scheelite-type NaO4I(001) surface, t_film = 8.8 Å; SCAN (remark: doubtful: it includes the strain energy of another functional's geometry); surface energy 0.27 J/m2
tantalum arsenide (Ta5As4) (I4/m), (110) slab, t_film = 6.9 Å; PBEsol; mean distance to the nearest neighbour 2.619 Å; distance between the film's outermost nuclei 4.660 Å; shortest distance between two atoms 2.600 Å